With r²SCAN, we obtain for AuCuF₅ (P-1, triclinic) a bulk modulus of 41 GPa.